polar orthorhombic (Pca21) Hf0.5Zr0.5O2 with Be on 3.12% of the cation sites and compensating vacancies on 1.56% of the O sites, clamped to the polar phase's (001) plane at -2% biaxial strain, in its own lowest orientation, one quasi-random Zr16Hf15BeO63 cell | r²SCAN+rVV10 | effective coordination number of Be 3.0 | mean bond length of Be 1.562 Å | effective coordination number of Hf 6.7 | mean bond length of Hf 2.124 Å | effective coordination number of Zr 6.6 | mean bond length of Zr 2.139 Å